Simulation summary

Within PBEsol, randomly placed interstitial H atoms in NiAl (space group Pm-3m) (2.8 per 100 lattice sites) is found to have a typical distance from H to the nearest H of 4.72 Å, a typical distance from H to the nearest Al of 2.05 Å, a typical distance from H to the nearest Ni of 1.58 Å, a typical distance from Al to the nearest Al of 2.84 Å, a typical distance from Al to the nearest Ni of 2.46 Å and a typical distance from Ni to the nearest Ni of 2.85 Å.
Within a collision-limit estimate on r²SCAN-D4//PBE0-D3(BJ), the gas-phase reaction AsCl2(NCO) → AsCl2 + NCO (remark: not checked against measurements) is found to have a log10 of an upper bound on the high-pressure rate constant in s⁻¹ (200 °C) of -15.3, a log10 of an upper bound on the high-pressure rate constant in s⁻¹ (300 °C) of -9.4 and a log10 of an upper bound on the high-pressure rate constant in s⁻¹ (400 °C) of -5.3.
pseudomorphic Pt on Zn(0001) (2 monolayers) was studied in r²SCAN+rVV10, where its work function equals 6.14 eV, its shortest distance from the first layer to substrate Zn equals 2.65 Å, its Bader charge per atom of the first layer equals -0.19 e, its magnitude of the top layer's Hirshfeld spin moment per atom equals 0.00 μB and its top layer's d-band centre relative to the Fermi level equals -2.53 eV.
The ligand transfer F* + Hhfac → hfac* + HF, which hands hfac to a top In atom (originally bonded to 6 F) on InF3(01-12) slab (surface unit cell of 1.17 nm²) was studied in r²SCAN+rVV10 (remark: this method missed its lab check on barriers; the product has a lower form), where its overall barrier (largest rise from any state to a later one, desorption included) equals 1.39 eV.
Within r²SCAN+rVV10, the reaction Zn(CH3CN)* + CH3CN(g) → Zn(CH3CN)2* at a top Zn atom (originally bonded to 4 F and 1 O) on fluorinated wurtzite ZnO(10-10), with 11.9 F per nm² (1.34 nm² cell) (remark: not checked against measurements; the surface is metastable, as it has a lower form) is found to have a reaction energy of the ligand's uptake of -1.04 eV.
Nb_Se defect in a free-standing 2H-WSe2 monolayer was studied in HSE06 (remark: such sites, shapes and spins missed their lab check), where its net spin moment (charge -1) equals 2 μB, its distance from the Nb atom to its nearest neighbour, W (charge -1) equals 2.68 Å and its Bader charge of the Nb atom (charge -1) equals 0.73 e.
the gas-phase dissociation Cu(NMe2)⁻ → Cu + NMe2⁻ was studied in ωB97M-V//ωB97X-D3(BJ) (remark: not checked against measurements), where its dissociation energy at 0 K equals 2.19 eV.
the reaction Hf(NH)* → Hf* + NH* on Hf/N-terminated HfN(100) was studied in RPBE//rev-vdW-DF2 (remark: the program warned about an electronic state), where its activation barrier from the adsorbed reactant equals 2.31 eV.
Within DD-r²SCAN, a Pb dopant on a Mg site in MgO (most stable configuration of each charge state) (remark: not checked against measurements) is found to have a transition level above valence band (+2/+1) of 4.24 eV, a pressure coefficient of the transition level's height above the valence band (+2/+1) of 18 meV/GPa and a pressure coefficient of the transition level's depth below the conduction band (+2/+1) of 46 meV/GPa.
Dissolved Mo in W2C (space group P-31m) (rich limits set by the pure elements or spontaneous vacancies, ignoring other compounds) was studied in optB86b-vdW on r²SCAN geometries (remark: the same calculation in r2SCAN missed its lab check), where its equilibrium activation energy of diffusion by W vacancies, from its most stable site (W-rich) equals 4.38 eV and its equilibrium activation energy of diffusion by W vacancies, from its most stable site (C-rich) equals 4.30 eV.
a neutral Ca atom interacting with a neutral Hg atom in vacuum (most stable electronic state found within the spin-unrestricted approach) was studied in scalar-relativistic r²SCAN, where its expectation value of S² (1.3 Å apart) equals 2.01, its expectation value of S² (1.4 Å apart) equals 2.01, its expectation value of S² (1.5 Å apart) equals 2.01, its expectation value of S² (1.6 Å apart) equals 2.01, its expectation value of S² (1.8 Å apart) equals 2.00 and its expectation value of S² (2 Å apart) equals 2.01.
Within r²SCAN, S substituting for W at the coincidence interface of tetragonal WSi2(110) with Ti-terminated TiN(111) (one solute atom per 0.71 nm², matched at 4:9 surface cells, rotated by 0.2°, TiN strained by 1.2% and 0.4%) (remark: not checked against measurements; an idealized interface, with no sites tried inside the TiN; the conductor would break within itself first) is found to have a free-surface segregation energy from a substitutional site in bulk WSi2 (negative if bound) (solute on the TiN fracture surface) of -7.82 eV.
Within HSE06 (relaxed in HSE06), a substitutional nitrogen impurity (N_O) in amorphous In-Ga-Zn-O of composition In:Ga:Zn = 2:1:1 (former O site (originally 2 × Ga at 1.86/1.88 Å, 1 × Zn at 2.10 Å, 1 × In at 2.14 Å)) (remark: a learned potential made the glass; not checked against measurements, and a related check on crystals missed; one site in one model) is found to have a reaction energy of filling the O vacancy (negative if favourable) (from ½N2, charge 0 when empty and -1 when filled, Fermi level at the conduction band minimum) of -0.52 eV and a reaction energy of filling the O vacancy (negative if favourable) (from ½N2, charge +2 when empty and -1 when filled, Fermi level at the conduction band minimum) of -0.77 eV.
Within PBE0-D3(BJ)//ωB97X-D3(BJ), the gas-phase dissociative electron attachment e⁻ + CN → N + C⁻ (parent molecule: cyano radical) (remark: not checked against measurements) is found to have a thermochemical threshold energy at 0 K of 6.20 eV.
a Si dangling bond (backed by three Si) near the interface of nitrided SiO2 on Si(001) (1.4 Å into the Si from interface 1) was studied in HSE06 (remark: one site in one model; this method missed its lab check), where its isotropic Si-29 hyperfine coupling of the atom with the most spin (charge state 0) equals -311.6 MHz.
The reaction Ru(EtCp)2 → C14H17Ru* + H* (by C-H scission; Ru(EtCp)2 = bis(ethylcyclopentadienyl)ruthenium) at a full inhibitor layer of butylamine (bound by BuNH2 → C4H10N* + ½ H2; 6.1 per nm²), less one molecule per cell, on Cu(111) (clean surface) (1.48 nm² surface unit cell) was studied in r²SCAN+rVV10 (remark: not checked against measurements), where its reaction energy (from the separated reactants to the adsorbed products) equals 0.98 eV.
Within HSE06, Bi on In's site in bixbyite In2O3 (space group Ia-3) (in its lowest form at each charge) (remark: the supercell may bias an open shell's anisotropy; not checked against measurements) is found to have a change in formation energy at a hydrostatic volume change of -1.5% (charge +1, Fermi level at the valence band top) of 102 meV, a change in formation energy at a hydrostatic volume change of +1.5% (charge +1, Fermi level at the valence band top) of -98 meV, a change in formation energy at -2% biaxial strain in the (001) plane in the most favourable orientation (charge +1, Fermi level at the valence band top) of 167 meV, a change in formation energy at +2% biaxial strain in the (001) plane in the most favourable orientation (charge +1, Fermi level at the valence band top) of -111 meV, a change in formation energy at -1% strain under uniaxial stress along [110] in the most favourable orientation (charge +1, Fermi level at the valence band top) of 23 meV and a change in formation energy at +1% strain under uniaxial stress along [110] in the most favourable orientation (charge +1, Fermi level at the valence band top) of -23 meV.
gaseous WO2I2 (at 10 Pa with 100 Pa N2 as the bath gas) was studied in unimolecular rate theory on ωB97M-V//PBE0-D3(BJ) (remark: this method missed its lab check on main-group rates), where its log10 of an upper bound on the total one-step unimolecular decomposition rate in s⁻¹ (100 °C) equals -24.2, its log10 of an upper bound on the total one-step unimolecular decomposition rate in s⁻¹ (200 °C) equals -16.1, its log10 of an upper bound on the total one-step unimolecular decomposition rate in s⁻¹ (300 °C) equals -11.0, its log10 of an upper bound on the total one-step unimolecular decomposition rate in s⁻¹ (400 °C) equals -7.5 and its temperature at which an upper bound on the total one-step unimolecular decomposition rate reaches 0.01 s⁻¹ equals 670 °C.
Within PBE0-D3(BJ)//ωB97X-D3(BJ), ion-pair dissociation of gaseous Se(NH2) into Se⁺ and NH2⁻ by electron impact (remark: not checked against measurements) is found to have a thermochemical threshold energy at 0 K of 11.98 eV.
The reaction Hf* + 4 F* + NH3(g) → Hf vacancy + HfF4(NH3)(g) at a top Hf atom (originally bonded to 6 F) on amorphous HfF4 (surface unit cell of 1.39 nm²) was studied in r²SCAN+rVV10 (remark: not checked against measurements; one site of one small amorphous model), where its overall reaction energy per atom removed equals 1.87 eV.
Within r²SCAN, polar orthorhombic HfO2 (space group Pca2₁) ((111)-oriented film, -3% biaxial strain) (remark: not checked against measurements) is found to have a computed band gap of 5.0 eV.
Within rev-vdW-DF2, C2H6 adsorbed on the Mo(110) surface is found to have a zero-point energy change on adsorption of -0.01 eV, a net Bader charge on the adsorbate of -0.05 e, a work function change on adsorption (one adsorbate per 1.12 nm²) of -0.36 eV and a highest harmonic wavenumber of the adsorbate of 3014 cm-1.
atomic Cl adlayer on Al-terminated Al3Ti(110) (1.4 nm² surface supercell) was studied in rev-vdW-DF2 (remark: not checked against measurements; the surface itself rearranges; at best metastable in rev-vdW-DF2; may be far too high, as forms that rebuild the surface were set aside), where its mean formation energy per adsorbate (8.6 per nm², against Cl2(g)) equals -2.24 eV.
The reaction SiH4(g) + Cl* → H* + SiH3Cl(g) (exchange with a surface group; the two bonds swap partners) at a surface Si atom on biaxially strained Cl-covered Si(001)-(2×1), ε = +1.5% (surface cell area 2.44 nm²) was studied in HSE06-D3(BJ)//r²SCAN+rVV10 (remark: not checked against measurements), where its adsorption energy before reaction (negative if bound) equals -0.17 eV, its reaction energy (from the separated reactants to the separated products) equals 0.04 eV, its reaction energy (from the separated reactants to the adsorbed products, before desorption) equals -0.07 eV and its desorption energy of the gaseous product equals 0.11 eV.